Computed values

Ba2NiPtRu2Ge4 (P-4m2), 1 + 1 superlattice | AM05 | electronic density of states near the Fermi level (within about 0.4 eV): 0.416 states/eV per atom
PtAg3 (Pm-3m) | rSCAN (remark: doubtful) | electronic density of states near the Fermi level (within about 0.4 eV): 0.258 states/eV per atom
FeMnSiV (F-43m), 1/1 SL | PBEsol+SOC (remark: not the ground state) | electronic density of states near the Fermi level (within about 0.4 eV): 0.990 states/eV per atom | max. atomic spin moment ms: 1.931 Bohr magnetons | largest orbital moment magnitude on any atom: 0.037 Bohr magnetons
Co4FeGa2Zn (P4/mmm) | HSE06 | electronic density of states near the Fermi level (within about 0.4 eV): 0.440 states/eV per atom | spin polarization near the Fermi level: -40.85 % | max. atomic spin moment ms: 3.183 Bohr magnetons